Calculated properties

Compound; Symmetry; System; Functional; Remark; Result
AgRuLa₂; No. 11; -; PBEsol; -; average volume per atom 25.2 A^3/atom
NiPtSi₂; No. 31; -; HSE06; doubtful: it includes the strain energy of another functional's geometry; E_form -0.65 eV/atom
La₃N₂; No. 166; on the lattice of Y3N2; LDA (VWN); -; electronic DOS in a window of about ±0.2 eV centered on the Fermi energy 0.391 states/eV per atom
Sc2HfIn3; P4/mmm; -; r2SCAN+SOC; -; average volume per atom 21.8 A^3/atom